Computed values

Within MACE-MPA-0+D3(BJ) (machine-learned potential), Al8P5Sb3 (Pm) (+2.25% (010) biaxial strain) (remark: without LO-TO splitting) is found to have a maximum zone-center phonon frequency (no LO-TO splitting) of 408 1/cm.

barium radium palladium oxide (BaRaPd2O6) (P3m1) was studied in DFT-PBEsol, where its C33 equals 190.7 GPa, its C44 equals 13.00 GPa, its polycrystalline Poisson's ratio ν (Hill average) equals 0.317, its longitudinal wave velocity of the polycrystalline aggregate equals 3.805 km/s, its transverse wave speed cT in a polycrystalline solid equals 1.969 km/s and its Debye temperature from elastic wave velocities equals 265.0 K.

Rb2ZnGeSe4 (I-42m) was studied in DFT-HSE06, where its mean atomic volume equals 29.1 A^3/atom.

BaHfAs2O8 (P-3) was studied in MACE-MPA-0+D3(BJ) (machine-learned potential), where its C44 equals 29.03 GPa, its polycrystalline Poisson's ratio ν (Hill average) equals 0.230, its longitudinal wave velocity of the polycrystalline aggregate equals 3.658 km/s, its transverse wave speed cT in a polycrystalline solid equals 2.167 km/s and its Debye temperature from elastic wave velocities equals 286.4 K.

BaRu2S4O2 (C2) (on the lattice of CaRu2S4O2) was studied in DFT-PBEsol, where its lowest zone-center optical phonon frequency (negative if imaginary) equals 27.22 1/cm.

Within PET-OMAD-S (machine-learned potential), ruthenium dinitride (RuN2) (Pnnm) (at 9 gigapascals) (remark: without LO-TO splitting) is found to have a maximum zone-center phonon frequency (no LO-TO splitting) of 1017 1/cm.

Hf4ZnC2S (P-6m2) (on the lattice of Hf4ZnN2S) was studied in DFT-r2SCAN, where its mean nearest-neighbor separation equals 2.374 Å and its average of the 6 shortest interatomic distances from the C site equals 2.253 Å.

Within DFT-r2SCAN, SrSi (R-3m) is found to have a calculated VBM–CBM gap of 0.00 eV.

Within DFT (LDA), magnesium copper tin telluride (MgCu2SnTe4) (I-42m) is found to have a mean atomic volume of 28.6 A^3/atom.

Within DFT-PBEsol, PbLaO2F (P21/m) (remark: doubtful) is found to have an effective mass of electrons of 0.92 m0.

Within DFT-PBEsol, the Sc-Ni-Pd-In compound ScNiPdIn (F-43m) is found to have a lowest zone-center optical phonon frequency (negative if imaginary) of 106.3 1/cm.

sodium magnesium iodide (Na2MgI4) (I4/mmm) was studied in PET-MAD-S 1.6 (machine-learned potential), where its mean atomic volume equals 38.3 A^3/atom.

GaAl4As2N3 (C2) was studied in mTASK, where its hole effective mass (harmonic mean over directions) equals 1.286 m0.

Within DFT-r2SCAN, the Pt-In-Sn compound Pt2InSn (P4/mmm) (fixed Rh2InSn cell) is found to have a density of states within about 0.2 eV of the Fermi energy of 0.289 states/eV per atom, an avg. Fermi velocity vF of 9.636 10⁵ m/s, a Drude plasma energy ħω_p averaged over directions of 7.214 eV, a ħω_p,ab of 6.858 eV, a Drude plasma frequency for light polarized along c of 7.877 eV and a direction-averaged ρλ of 10.03 10⁻¹⁶ Ω m².

Within DFT-r2SCAN, SrSbO3 (R-3) is found to have a highest zone-center phonon frequency of the computed cell of 625.4 1/cm.

Within HSE06+D3(BJ), HfZrSnS6 (Cm) is found to have a calculated min. direct gap of 1.884 eV.